First-principles data

According to LAK on r2SCAN geometries, a Zn atom (neighbours O at 1.82, 1.90 and 2.18 Å; nearest metal Ga at 2.75 Å; 1.68 Å from the defect) at an O vacancy (charge +1; the missing O was bonded to 1 In, 1 Ga and 1 Zn; nearest metals Zn at 1.7 Å, Ga at 2.1 Å, In at 2.5 Å, Ga at 3.2 Å and Ga at 3.5 Å) in amorphous InGaZnO4 cooled from the melt at 270 K/ps (remark: a learned potential made the glass; this form is never the stable one in HSE06) has a l = 0 component of the spin population in the atom's PAW augmentation sphere of 0.025 electrons, a p-orbital spin population in the atom's PAW sphere of 0.045 electrons and a d-orbital spin population in the atom's PAW sphere of 0.018 electrons.